DFT results

1. VIrPb (space group F-43m): PBEsol calculated smallest direct gap 0.940 eV
2. TeP$_{2}$O$_{6}$F$_{2}$ (space group P$\bar{3}$), +1% equibiaxial strain in (0001), other strain components zero: r2SCANh calculated smallest direct gap 4.957 eV
3. IrAu$_{3}$ (space group Pm$\bar{3}$m): SevenNet-0 (machine-learned potential) volume 17.1 Å³/atom
4. MnGaGe (space group P4/nmm), (100) in-plane biaxial strain of -1.2%: rVV10 density of states within about 0.2 eV of the Fermi level 0.645 states/eV per atom, spin polarisation near the Fermi level -29.50 %, largest spin moment on one atom 1.926 μB [experiment: unstrained MnGaGe (Cu2Sb type, P4/nmm): ordered moment = 1.66 μB (for Mn, M(I) site)]
5. SrCa$_{2}$PbTeSe$_{3}$ (space group Pm): PBEsol static dielectric constant 20.7
6. MnRhPtZn (space group F$\bar{4}$3m): PET-OMat-S (machine-learned potential) bulk modulus 174 GPa
7. Sc$_{3}$Bi$_{2}$Se (space group Immm): optB86b-vdW volume 24.5 Å³/atom
8. Zr$_{6}$AlO (space group R$\bar{3}$): r2SCAN+D3(BJ) formation energy -0.85 eV/atom
9. Ge$_{2}$Sn (space group Imm2): TASK density of states within about 0.2 eV of the Fermi level 0.004 states/eV per atom
10. ordered Ba$_{0.5}$Ca$_{0.5}$IrGe$_{3}$ (space group Amm2), at 6 gigapascals: PBEsol lowest optical phonon at the zone centre (negative if imaginary) 79.32 cm⁻¹
11. Mg5ZnO6 (space group R32): WC volume 11.3 Å³/atom
12. ZnCu$_{2}$ (space group Fd$\bar{3}$m): MS2 density of states within about 0.2 eV of the Fermi level 0.376 states/eV per atom